Calculated properties

Ca1 Mg2 Sb2 (P-3m1, trigonal), +1% equibiaxial strain in (0001) by HSE06@PBE → calculated smallest direct gap 1.770 eV